First-principles data

La-doped layered hexagonal Al0.75Sc0.25N (8.33% of cation sites, layers held flat), no applied stress, one SQS realization with cell contents Al32Sc12La4N48; HSE06 on r2SCAN+rVV10 geometries (remark: not checked against measurements); valence band offset relative to the wurtzite phase (anion-aligned) 0.70 eV; shift of the conduction band minimum from its wurtzite-phase value, referenced to the anions -0.46 eV
cubic (zinc blende) Al0.67Sc0.33N with 2.08% cation substitution by Be and 2.08% anion substitution by O, no applied stress, one SQS realization with cell contents Al31Sc16BeN47O; HSE06 on r2SCAN+rVV10 geometries (remark: not checked against measurements); valence band offset relative to the wurtzite phase (anion-aligned) -0.17 eV; shift of the conduction band minimum from its wurtzite-phase value, referenced to the anions -0.73 eV
zinc blende AlN co-doped with 12.5% Ca and 12.5% Zr on the cation sites, no applied stress, one SQS realization with cell contents Al36Ca6Zr6N48; HSE06 on r2SCAN+rVV10 geometries (remark: not checked against measurements); valence band offset relative to the wurtzite phase (anion-aligned) -0.31 eV; shift of the conduction band minimum from its wurtzite-phase value, referenced to the anions -0.09 eV
sphalerite-type Al0.67Sc0.33N with Ti occupying 18.8% of the cation sublattice and compensating vacancies occupying 6.25% of it, no applied stress, one SQS realization with cell contents Al20Sc16Ti9N48; HSE06 on r2SCAN+rVV10 geometries (remark: not checked against measurements); valence band offset relative to the wurtzite phase (anion-aligned) 0.17 eV; shift of the conduction band minimum from its wurtzite-phase value, referenced to the anions -0.33 eV
La-doped layered hexagonal Al0.67Sc0.33N (8.33% of cation sites, layers held flat), no applied stress, one SQS realization with cell contents Al28Sc16La4N48; HSE06 on r2SCAN+rVV10 geometries (remark: not checked against measurements); valence band offset relative to the wurtzite phase (anion-aligned) 0.78 eV; shift of the conduction band minimum from its wurtzite-phase value, referenced to the anions -0.76 eV
layered hexagonal (held flat) GaN with Mg on 16.7% of the cation sites and Si on 16.7% of the cation sites, stress-free, one quasi-random Ga32Mg8Si8N48 cell; HSE06 on r2SCAN+rVV10 geometries (remark: not checked against measurements); valence band offset relative to the wurtzite phase (anion-aligned) 0.21 eV; shift of the conduction band minimum from its wurtzite-phase value, referenced to the anions -0.01 eV
Ga-doped layered hexagonal Al0.83Sc0.17N (8.33% of cation sites, layers held flat), no applied stress, one SQS realization with cell contents Al36Sc8Ga4N48; HSE06 on r2SCAN+rVV10 geometries (remark: not checked against measurements); valence band offset relative to the wurtzite phase (anion-aligned) 1.27 eV; shift of the conduction band minimum from its wurtzite-phase value, referenced to the anions -0.30 eV
zinc blende Al0.67Sc0.33N with Ti on 4.17% of the cation sites and C on 4.17% of the anion sites, stress-free, one quasi-random Al30Sc16Ti2C2N46 cell; HSE06 on r2SCAN+rVV10 geometries (remark: not checked against measurements); valence band offset relative to the wurtzite phase (anion-aligned) -0.14 eV; shift of the conduction band minimum from its wurtzite-phase value, referenced to the anions -0.60 eV